DFT results

crystal & system & method & magnitude of the imaginary vibrational frequency [cm-1] & Hirshfeld partial charge summed over the first reactant's atoms [e] \\
\hline
TS for the gas-phase reaction of Si(CH$_3$)$_3$(OCH$_3$) with cyclo[NHSiH$_2$NHSiH$_2$] to give Si(CH$_3$)$_3$(NHSiH$_2$NHSiH$_2$OCH$_3$) & singlet path; second reactant: a molecular model of a silazane ring of two Si; surface modeled: silicon nitride & ωB97X-D3(BJ) & 60 & 0.07 \\